formula	space group	system	theory	remark	result
Sc<sub>8</sub>Sn<sub>2</sub>Se<sub>3</sub>S<sub>3</sub>	C2/m	-	PET-MAD-S 1.6 (machine-learned potential)	-	ΔH<sub>f</sub> -1.61 eV per atom
WNi<sub>14</sub>Ga	P4/mmm	neutral Ni monovacancy (VNi) (site 3 of 5), 32-atom supercell	DFT-PBEsol	-	electronic density of states near the Fermi level (within about 0.4 eV) 1.341 states/eV per atom; spin polarization near the Fermi level -33.81 %; net spin magnetisation per cell 8.249 μB; largest atomic spin magnetic moment 0.745 μB
IrPt<sub>8</sub>	I4/mmm	(100) facet, thickness t = 8.3 Å	DFT-HSE06	-	work function 5.57 eV
PdAgO<sub>2</sub>	C2/m	(100) facet, thickness t = 5.7 Å	DFT-PBEsol	-	electron affinity 4.15 eV
Mg<sub>4</sub>Au<sub>2</sub>Ag<sub>3</sub>	P-3m1	neutral Au monovacancy (VAu), 36-atom supercell	r²SCAN+D3(BJ)-ATM+SOC	-	electronic density of states near the Fermi level (within about 0.4 eV) 0.276 states/eV per atom
Ag2HgGeSe3Te	Cm	(010) surface, 4.2 Å film	MS0	doubtful: it includes the strain energy of another functional's geometry	E<sub>surf</sub> 0.28 J m-2
Y<sub>2</sub>CI<sub>2</sub>	-	Sc substitutional on Y (ScY) in a sheet, site fraction 1/14	HISS	-	electron affinity 4.39 eV
TiMoSSe3	P-6m2	-	rev-vdW-DF2	-	electronic density of states near the Fermi level (within about 0.4 eV) 0.378 states/eV per atom
KScTi2O6	C2/c	Cd substituting for Sc, 1 in 4	r²SCAN0	-	calculated widest band gap in the vicinity of the Fermi level 4.489 eV; calculated highest occupied to lowest unoccupied eigenvalue gap 0.963 eV; net spin magnetisation per cell 1 μB; largest atomic spin magnetic moment 0.329 μB
cubic BaSi<sub>2</sub>	-	Ti substitutional on Ba (TiBa), site fraction 1/8	DFT-r2SCAN	-	net spin magnetisation per cell 2 μB; largest atomic spin magnetic moment 1.319 μB
Sn<sub>3</sub>Ge<sub>3</sub>S<sub>4</sub>Te<sub>2</sub>	Cm	-	SG4	doubtful: it includes the strain energy of another functional's geometry	ΔH<sub>f</sub> -0.28 eV per atom
TiMo3Te8	Pmm2	Sb substituting for Te (site 3 of 4), 1 in 16	PET-MAD-S 1.6 (machine-learned potential)	doubtful: it includes the strain energy of another functional's geometry	substitution energy E<sub>sub</sub> 1.23 eV